Calculated properties

r2SCAN predicts that an interstitial Li atom (Li_i) in Nb9VO25 in I-4, No. 82 (remark: may include the filling of a band) has a Li binding energy (one added atom) of 2.11 eV and an insertion voltage V_ins (one Li atom added) of 2.11 V.